PBEsol ΔSCF on r2SCAN+rVV10 geometries gives a surface Co atom (bonded to 9 Co, and to O of the adsorbate; 0.1 Å above the adsorbate-free surface's top heavy atom; one of 4 alike) beside the adsorbed product of the step O2 → O* + O* (O2 dissociates at its O-O bond) on bare Co(0001) (coverage 1.19 per nm²) (remark: its calibration, in a metal, may not carry over; the product may have lower forms; about the mean of a spin-split line) a core-level Co 2p3/2 binding energy (from the Fermi level, calibrated to one measured line) of 778.38 eV.